DFT results

the reaction RhCl(PF3)2* + BH2* → Rh(PF3)2* + BH2Cl* on Rh(100) was studied in RPBE//rev-vdW-DF2 (remark: a bond is so stretched that an adsorbate may be little more than its pieces; only an estimate, as no saddle converged; further bonds break past the saddle; the top lies below the separated reactants or products), where its activation barrier from the separately adsorbed reactants equals 0.71 eV. Within r2SCAN+rVV10//rev-vdW-DF2, the reaction MoH2Cp2* + O* → MoH2(cyclo[CCHCHCHCH])(Cp)* + OH* on Mo(111) (remark: the same calculation in rev-vdW-DF2 missed its lab check; an adsorbate's ring lies on the surface, and has nearly left its metal; further bonds break past the saddle) is found to have an activation barrier from the separately adsorbed reactants of 1.25 eV.